First-principles data

With DFT-PBEsol, we obtain for LaMoN₃ (Cmcm, orthorhombic) (remark: doubtful) a mean clamped-ion dielectric constant of 9.666 and a zero-frequency electronic refractive index (directional average) of 3.109. With DFT-r2SCAN, we obtain for CaP (P-62m, hexagonal) (remark: without LO-TO splitting) a top zone-centre optical mode of 438 cm^-1. With r2SCAN+SOC, we obtain for Mg₃Zn₃SeTe₅ (P3m1, trigonal) a computed band gap of 0.90 eV. With DFT-r2SCAN, we obtain for NiAs-type SnCu (P6₃/mmc, hexagonal) (+4.5% shear, axes [0001] and [11-20]) a density of states within about 0.2 eV of the Fermi energy of 0.321 states/eV per atom, an average band velocity magnitude at EF of 11.65 10⁵ m/s, a strain energy per atom of 6.205 meV atom⁻¹ and a shearing stress (τ) of 2.423 GPa. With r2SCAN+rVV10, we obtain for GaAl₃As₄ (P2/m, monoclinic) a V/N of 18.2 Å³ per atom. With DFT-HSE06, we obtain for CdSnSe₂ (P4/mmm, tetragonal) a formation energy per atom of -0.48 eV per atom. Calculations on K₃In₂Br₅ (I4/mmm, tetragonal) (+1.12% shear, axes [110] and [001]) with DFT-r2SCAN yield a strain energy per atom of 0.050 meV atom⁻¹ and a shearing stress (τ) of 0.040 GPa. Calculations on Mg₅CdO₆ (P-6m2, hexagonal) with mBJ yield an optical absorption threshold at 10 per micron of 6.363 eV, a reflectivity at 589 nm of 5.308 %, a real refractive index (589 nm) of 1.599, an imaginary refractive index (589 nm) of 0.000, a real refractive index (193 nm) of 1.758 and an imaginary refractive index (193 nm) of 0.164. With r2SCAN+SOC, we obtain for Si₂CGe (P3m1, trigonal) (+1.6% biaxial strain parallel to (0001)) a computed band gap of 0.00 eV. Calculations on InGeBi (Cm) with DFT-PBEsol yield a V/N of 25.0 Å³ per atom. Calculations on VTeSe (P2/m, monoclinic) with r2SCAN+D3(BJ) (remark: doubtful: the cell and its end members may not have kept one structure) yield an enthalpy of mixing ΔH_mix from the P-3m1 end members VTe₂ and VSe₂ of 1.436 meV atom⁻¹. With EAM (force field), we obtain for TiTa₂Al₄ (I4/mmm, tetragonal) (remark: without LO-TO splitting) a top zone-centre optical mode of 318 cm^-1. Calculations on L12 HfPt3 (Pm-3m) (-0.75% biaxial strain in the (001) plane) with SG4 yield a density of states within about 0.2 eV of the Fermi energy of 0.059 states/eV per atom, a strain energy per atom of 2.364 meV atom⁻¹ and an average in-plane stress (tensile positive) of -3.200 GPa. With PET-OMat-S (machine-learned potential), we obtain for Y4Bi3Sb (Cmmm) a B0 of 52 GPa. With PET-OMAD-S (machine-learned potential), we obtain for BaCaS₂ (R-3m, rhombohedral) an elastic stiffness c44 of 39.22 GPa, a ν_VRH of 0.261, an isotropic aggregate VP of 4.940 km/s, a vt (polycrystal) of 2.811 km/s and a θD^el of 310.5 K. With DFT-PBEsol, we obtain for CaCd₂ZnSe₄ (R3m, rhombohedral) (remark: doubtful: the cell is unstable against strain in DFT) an elastic stiffness c11 of 63.90 GPa, an elastic stiffness c12 of 40.36 GPa, an elastic stiffness c13 of 34.60 GPa, an elastic stiffness c33 of 82.83 GPa and an elastic stiffness c44 of -7.13 GPa. With r2SCAN+D3(BJ)-ATM, we obtain for LaCuO₂ (P6₃/mmc, hexagonal) a min. optical phonon freq. at Γ (imag. as negative) of 29.17 cm^-1, a mean clamped-ion dielectric constant of 4.583, a zero-frequency electronic refractive index (directional average) of 2.141 and a ne − no of -0.136. Calculations on TiWB (Cmcm, orthorhombic) with DFT-PBEsol yield a density of states within about 0.2 eV of the Fermi energy of 0.498 states/eV per atom, a G_VRH of 135.8 GPa, a Young's modulus (Voigt–Reuss–Hill average) of 345.8 GPa, a ⟨ρλ⟩ (orientational average) of 10.64 10⁻¹⁶ Ω m², a ν_VRH of 0.273 and an isotropic aggregate VP of 6.244 km/s. With DFT-HSE06, we obtain for SrMg2Bi2 (I4/mmm) (+2% biaxial strain in the (001) plane, other dimensions held) a computed band gap of 0.18 eV. With PET-OMat-S (machine-learned potential), we obtain for Ni₂C (I4/mcm, tetragonal) a min. optical phonon freq. at Γ (imag. as negative) of -116.1 cm^-1. Calculations on AlGaSe₅ (I-4, tetragonal) with DFT-PBEsol yield a B0 of 26 GPa. Calculations on Ti₃SO₅ (P31m, trigonal) with r2SCAN+D3(BJ) yield a computed Eg (direct) of 2.483 eV. Measurements on unstrained GaN (zincblende, F-43m) find a static permittivity of 9.4 (300 K). Calculations on zinc-blende GaN (F-43m, cubic) (+1.5% shear, axes [110] and [001]) with PBEsol+D3(BJ) yield a static dielectric constant κ of 10.3. With DFT-PBEsol, we obtain for Ca2PtAu (P4/mmm) a basal-plane ρλ of 12.42 10⁻¹⁶ Ω m², a bulk resistivity × MFP, c direction of 13.87 10⁻¹⁶ Ω m², a ν_VRH of 0.309, an isotropic aggregate VP of 3.400 km/s, a vt (polycrystal) of 1.787 km/s and a θD^el of 213.9 K. With PET-OMAD-S+D3(BJ) (machine-learned potential), we obtain for SnH₃Cl (Cmc2₁, orthorhombic) (at 4 gigapascals) a V/N of 13.3 Å³ per atom. With PET-MAD-S 1.6 (machine-learned potential), we obtain for CdHgZn₆S₈ (P3m1, trigonal) a G_VRH of 26.36 GPa, a Young's modulus (Voigt–Reuss–Hill average) of 70.20 GPa, an elastic stiffness c11 of 104.5 GPa, an elastic stiffness c12 of 52.52 GPa, an elastic stiffness c13 of 44.33 GPa and an elastic stiffness c33 of 135.9 GPa. Calculations on ZnBiO₂I (I4mm, tetragonal) with SOGGA11 (remark: doubtful: it relaxed to a cell whose proportions differ from the given one's by over 8%) yield an elastic stiffness c11 of 90.63 GPa, an elastic stiffness c12 of 47.83 GPa, an elastic stiffness c13 of 6.50 GPa, an elastic stiffness c33 of 14.09 GPa and an elastic stiffness c44 of -16.80 GPa. With DFT-r2SCAN, we obtain for In4GaAsSb4 (Imm2) (at 3 GPa) (remark: without LO-TO splitting) a top zone-centre optical mode of 222 cm^-1. With SevenNet-0 (machine-learned potential), we obtain for MgY2ScP (P4/mmm) (remark: without LO-TO splitting) a top zone-centre optical mode of 418 cm^-1. Calculations on ScW₅ (Cmmm, orthorhombic) with OFR2 yield a computed band gap of 0.00 eV. Calculations on MgGa₂Se₃Te (P1, triclinic) (uniaxial strain ∥ [010]: +1.5%) with SevenNet-0+D3(BJ) (machine-learned potential) yield a strain energy per atom of 0.504 meV atom⁻¹ and an applied uniaxial stress (σ > 0 for tension) of 0.420 GPa. With DFT-r2SCAN, we obtain for Cu2InAlTe4 (I-4) a min. optical phonon freq. at Γ (imag. as negative) of 55.79 cm^-1, an orientation-averaged phonon thermal conductivity at 300 K of 7.628 W m-1 K-1, a κL (⊥ c, 300 K) of 7.774 W m-1 K-1, a κL,c(300 K) of 7.336 W m-1 K-1 and a directionally averaged lattice thermal conductivity at 300 K without isotope scattering of 7.750 W m-1 K-1.